Calculated properties

BaRhAuP (P4/nmm) / r²SCAN / mean Bader effective charge Q_B of Ba 1.26 e / mean Bader effective charge Q_B of Rh -0.19 e / mean Bader effective charge Q_B of Au -0.49 e / mean Bader effective charge Q_B of P -0.58 e
ErCrO4 (I4122) / r²SCAN+U / mean Bader effective charge Q_B of Er 2.27 e / mean Bader effective charge Q_B of Cr 2.11 e / mean Bader effective charge Q_B of O -1.10 e
SrLa4Al5 (P4/mmm) / r²SCAN / mean Bader effective charge Q_B of Sr 1.23 e / mean Bader effective charge Q_B of La 1.10 e / mean Bader effective charge Q_B of Al -1.13 e
CrZr3S6 (R-3) / r²SCAN / mean Bader effective charge Q_B of Cr 1.22 e / mean Bader effective charge Q_B of Zr 2.01 e / mean Bader effective charge Q_B of S -1.21 e
Li3Dy2HoSe6 (C2/m) / r²SCAN / mean Bader effective charge Q_B of Li 0.91 e / mean Bader effective charge Q_B of Dy 1.88 e / mean Bader effective charge Q_B of Ho 1.89 e / mean Bader effective charge Q_B of Se -1.40 e
Na2CoSi4O10 (P-1) / r²SCAN+U / mean Bader effective charge Q_B of Na 0.90 e / mean Bader effective charge Q_B of Co 1.43 e / mean Bader effective charge Q_B of Si 3.33 e / mean Bader effective charge Q_B of O -1.66 e
Li3NpSn2S6 (C2/m) / r²SCAN / mean Bader effective charge Q_B of Li 0.91 e / mean Bader effective charge Q_B of Np 2.00 e / mean Bader effective charge Q_B of Sn 1.20 e / mean Bader effective charge Q_B of S -1.19 e
RbAgPuSe2S (P21/m) / r²SCAN+rVV10 / mean Bader effective charge Q_B of Rb 0.82 e / mean Bader effective charge Q_B of Ag 0.21 e / mean Bader effective charge Q_B of Pu 1.86 e / mean Bader effective charge Q_B of Se -0.89 e / mean Bader effective charge Q_B of S -1.12 e
Ra3Co2H12 (P-3m1) / r²SCAN / mean Bader effective charge Q_B of Ra 1.54 e / mean Bader effective charge Q_B of Co 0.42 e / mean Bader effective charge Q_B of H -0.45 e
K4Ag2AsP (Amm2) / r²SCAN+rVV10 / mean Bader effective charge Q_B of K 0.74 e / mean Bader effective charge Q_B of Ag -0.24 e / mean Bader effective charge Q_B of As -1.24 e / mean Bader effective charge Q_B of P -1.26 e
Y3ZrCu4 (P4/mmm) / r²SCAN / mean Bader effective charge Q_B of Y 1.50 e / mean Bader effective charge Q_B of Zr 1.33 e / mean Bader effective charge Q_B of Cu -1.46 e
Nb3VSe8 (R-3m) / r²SCAN+rVV10 / mean Bader effective charge Q_B of Nb 1.64 e / mean Bader effective charge Q_B of V 1.33 e / mean Bader effective charge Q_B of Se -0.78 e
BaSrNiO4 (I4mm) / r²SCAN+U / mean Bader effective charge Q_B of Ba 1.54 e / mean Bader effective charge Q_B of Sr 1.60 e / mean Bader effective charge Q_B of Ni 1.46 e / mean Bader effective charge Q_B of O -1.15 e
SrYSi3 (Cmcm) / r²SCAN / mean Bader effective charge Q_B of Sr 1.20 e / mean Bader effective charge Q_B of Y 1.63 e / mean Bader effective charge Q_B of Si -0.94 e
TlMnF6 (P-1) / r²SCAN+U / mean Bader effective charge Q_B of Tl 2.00 e / mean Bader effective charge Q_B of Mn 2.08 e / mean Bader effective charge Q_B of F -0.68 e
Ca2Ag3USe6 (C2/m) / r²SCAN+rVV10 / mean Bader effective charge Q_B of Ag 0.41 e / mean Bader effective charge Q_B of Ca 1.48 e / mean Bader effective charge Q_B of U 2.00 e / mean Bader effective charge Q_B of Se -1.03 e